4H-SiC, Cr replacing Si, 4H polytype, charge +1, spin 1/2, on the hexagonal site of Si, about C1 symmetry, nucleus: Si with 4 C at 1.88 to 1.91 Å, 3.1 Å from the atom with the most spin, mean of 3 alike
functional: DD-PBE0 on HSE06 geometries
net spin on the atom (in its Voronoi cell): 0.005 electrons

hydrogen-terminated germanium (110) with one Ge-H bond per top-layer atom, etch step (*Ge)(*GeH)2GeH + HF(g) → (*Ge)(*GeH)2GeF + H2(g) (HF replacing H), 1.36 nm² slab model
functional: transition-state theory on HSE06-D3(BJ)//r²SCAN+rVV10 with a ωB97M-V cluster correction
remark: r2SCAN+rVV10 missed its lab check on barriers
log10 of the rate of crossing the barrier in s⁻¹ (from the gas at 1 Torr, per free site, 25 °C): -21.2
log10 of the rate of crossing the barrier in s⁻¹ (from the gas at 1 Torr, per free site, 250 °C): -10.6
log10 of the rate of crossing the barrier in s⁻¹ (from the gas at 1 Torr, per free site, 600 °C): -4.9
log10 of the rate constant of crossing the barrier in s⁻¹ (from the adsorbed state, 25 °C): -14.2